First-principles data

transition-state theory on r2SCAN+rVV10 run on amorphous HfO₂ with 6.7 OH/nm², reaction [C4H9S]* + ZrCl4 → Cl* + [C4H9S]ZrCl3 at a full inhibitor layer of butanethiol (bound by BuSH + OH* → C4H9S* + H2O; 3.3 per nm²), 1.19 nm² cell, gas at 10 Pa (remark: not checked against measurements; in the adsorbed product the ligand only bridges to the surface; no saddle was found; one patch of a glass that a learned potential made; the products lie above the transition state; with estimated vibrations) finished: log10 of the net rate per site in s⁻¹ at 150 °C, ignoring competing reactions = -0.5, log10 of the net rate per site in s⁻¹ at 250 °C, ignoring competing reactions = 3.4, log10 of the net rate per site in s⁻¹ at 350 °C, ignoring competing reactions = 3.9
transition-state theory on ωB97M-V//r2SCAN+rVV10 run on dried amorphous SiO₂ surface exposing strained Si sites (free OH density 1.4 nm⁻²), reaction [C6H5N]H* + Hf(NMe2)4 → [C6H5N]Hf(NMe2)3* + HNMe2 (Hf(NMe2)4 = tetrakis(dimethylamido)hafnium) at a full inhibitor layer of aniline (bound by aniline → C6H6N* + H*; 1.4 per nm²), 1.45 nm² cell, gas at 10 Pa (remark: not checked against measurements; a higher saddle may lie on the way; an unconfirmed saddle; one patch of a glass that a learned potential made; the slab has a lower form; with estimated vibrations) finished: log10 of the net rate per site in s⁻¹ at 150 °C, ignoring competing reactions = -5.6, log10 of the net rate per site in s⁻¹ at 250 °C, ignoring competing reactions = -2.1, log10 of the net rate per site in s⁻¹ at 350 °C, ignoring competing reactions = -1.8
transition-state theory on r2SCAN+rVV10 run on pristine Cu(111), reaction [C6H6N]* + Ru(dmpd)2 → dmpd* + [C6H6N]Ru(dmpd) (Ru(dmpd)2 = bis(2,4-dimethylpentadienyl)ruthenium) at a full inhibitor layer of aniline (bound by aniline → C6H6N* + ½ H2; 5.4 per nm²), 1.48 nm² cell, gas at 10 Pa (remark: not checked against measurements; a surface atom is drawn up, over an unknown barrier; an inhibitor lifts off the surface, over an unknown barrier; from a constrained structure, not a true saddle; the final products' energy is unknown; with estimated vibrations) finished: log10 of the net rate per site in s⁻¹ at 150 °C, ignoring competing reactions = -38.9, log10 of the net rate per site in s⁻¹ at 250 °C, ignoring competing reactions = -31.7, log10 of the net rate per site in s⁻¹ at 350 °C, ignoring competing reactions = -26.7
transition-state theory on optB88-vdW//r2SCAN+rVV10 run on bare Ru(10-10), reaction [C6H5N]H* + Ru(EtCp)2 → [C6H5N]Ru(EtCp)* + EtCpH (Ru(EtCp)2 = bis(ethylcyclopentadienyl)ruthenium) at a full inhibitor layer of aniline (bound by aniline → C6H6N* + ½ H2; 3.3 per nm²), 0.92 nm² cell, gas at 10 Pa (remark: not checked against measurements; a spectator ligand has slipped on or left its metal; an unconfirmed saddle; crowded by its periodic images; its electronic state is in doubt; r2SCAN+rVV10's magnetism here may be an artefact; the separated products may be too high; with estimated vibrations) finished: log10 of the net rate per site in s⁻¹ at 150 °C, ignoring competing reactions = -22.6, log10 of the net rate per site in s⁻¹ at 250 °C, ignoring competing reactions = -18.3, log10 of the net rate per site in s⁻¹ at 350 °C, ignoring competing reactions = -15.4
transition-state theory on r2SCAN+rVV10 run on bare W(110), reaction [C5H4N]* + Ru(tmm)(CO)3 → [C5H4N]Ru(tmm)(CO)2* + CO (Ru(tmm)(CO)3 = tricarbonyl(trimethylenemethane)ruthenium) at a full inhibitor layer of pyridine (bound by pyridine → C5H4N* + ½ H2; 4.7 per nm²), less one molecule per cell,, 1.48 nm² cell, gas at 10 Pa (remark: not checked against measurements; a structure isn't fully relaxed; an upper limit; from a constrained structure, not a true saddle; the final products' energy is unknown; the true top may be higher; with estimated vibrations) finished: log10 of the net rate per site in s⁻¹ at 150 °C, ignoring competing reactions = -5.9, log10 of the net rate per site in s⁻¹ at 250 °C, ignoring competing reactions = -5.4, log10 of the net rate per site in s⁻¹ at 350 °C, ignoring competing reactions = -5.1
transition-state theory on r2SCAN+rVV10 run on bare TiN(100), reaction MoCl5 → MoCl4* + Cl* at a full inhibitor layer of benzenethiol (bound by PhSH → C6H5S* + ½ H2; 2.8 per nm²), 1.78 nm² cell, gas at 10 Pa (remark: not checked against measurements; a lower path may exist; from a constrained structure, not a true saddle; the inhibitors move aside, over an unknown barrier; the rate leaves out the wait in a deeper state, so may be far too fast; the top may be a constrained point on the way into the layer; with estimated vibrations) finished: log10 of the net rate per site in s⁻¹ at 250 °C, ignoring competing reactions = -8.7, log10 of the net rate per site in s⁻¹ at 400 °C, ignoring competing reactions = -3.6, log10 of the net rate per site in s⁻¹ at 550 °C, ignoring competing reactions = -0.2